Simulation summary

BaHfP2(11-20) slab in #166, 7.8 Å film
functional: mTASK
electron affinity: 1.9 eV